Simulation summary

an O vacancy near the interface of amorphous HfO2 on amorphous In3GaZn2O8 (0.0 Å into the amorphous HfO2 from interface 2) was studied in HISS (remark: one site in one model; shallow levels aren't counted; includes a wider rearrangement of the stack; a lower structure may be missing), where its stable charge across the gap of amorphous In3GaZn2O8 equals 2 e.